Calculated properties

crystal	system	theory	mean distance from Si to 3 C neighbours (for the defect's Si) [Å]
4H-SiC	Si(C)-Sc(Si) associate, 4H structure, net charge +3, Cs-symmetric geometry	RPBE at r2SCAN's lattice	1.863